DFT results

1. clean tungsten (110) surface, ordered monolayer of the alcohol C10H5F17O (R-OH → RO* + ½ H2, R = 1H,1H,2H,2H-perfluorodecyl), 2.36 molecules per nm², 1 per cell: optB88-vdW on rev-vdW-DF2 geometries (remark: not checked against measurements; noisy by about 0.05 eV) bare-substrate work function 5.06 eV
2. clean copper (110) surface, ordered monolayer of the thiol C12H26S (R-SH → RS* + ½ H2, R = dodecyl), 5.58 molecules per nm², 1 per cell: optB88-vdW on rev-vdW-DF2 geometries (remark: not checked against measurements; noisy by about 0.05 eV) bare-substrate work function 4.76 eV
3. clean aluminum (111) surface, ordered monolayer of the carboxylic acid C7H6O2 (R-COOH → RCOO* + ½ H2, R = phenyl), 3.63 molecules per nm², 1 per cell: r²SCAN+rVV10 on rev-vdW-DF2 geometries (remark: not checked against measurements) bare-substrate work function 4.17 eV
4. bare RuO2(110), ordered monolayer of the alcohol C4H10O (R-OH → RO* + H*, R = butyl, H* on a surface anion), 2.55 molecules per nm², 1 per cell: r²SCAN+rVV10 on rev-vdW-DF2 geometries (remark: not checked against measurements; r2SCAN+rVV10's magnetism here may be an artefact) bare-substrate work function 5.61 eV